Computed values

According to r2SCAN meta-GGA, a Zn atom (bonded to 4 O; 3.21 Å from the defect) at an O vacancy holding one H (charge -1; as H on metal; the missing O was bonded to 1 Ga and 3 Zn; nearest metals Zn at 1.8 Å, Zn at 1.9 Å, Zn at 1.9 Å, Ga at 2.3 Å and Zn at 3.2 Å) in a-Ga-Zn-O (cation ratio Ga:Zn = 1:2) (remark: not checked against measurements; a learned potential made the glass; metals trap two of the electrons, and in HSE06 such forms are almost never as stable as charge +1; without the cell's charged background, about 0.2 eV higher per unit of positive charge; with the core hole its sign may differ) has an initial-state chemical shift of the Zn 1s binding energy from its mean in the defect-free film of 0.35 eV and an initial-state Zn 1s core-level binding energy shift relative to the same atom in the defect-free structure of 0.01 eV. At the r2SCAN meta-GGA level, a Zn atom (bonded to 4 O; 3.13 Å from the defect) at an O vacancy holding one H (charge +1; as H on metal; the missing O was bonded to 2 Ga and 1 Zn; nearest metals Ga at 1.6 Å, Ga at 2.0 Å, Zn at 2.5 Å, Zn at 3.1 Å and Zn at 3.3 Å) in a-Ga-Zn-O (cation ratio Ga:Zn = 1:1) (remark: not checked against measurements; a learned potential made the glass; without the cell's charged background, about 0.2 eV higher per unit of positive charge; with the core hole its sign may differ) shows an initial-state chemical shift of the Zn 1s binding energy from its mean in the defect-free film of 0.32 eV and an initial-state Zn 1s core-level binding energy shift relative to the same atom in the defect-free structure of 0.52 eV.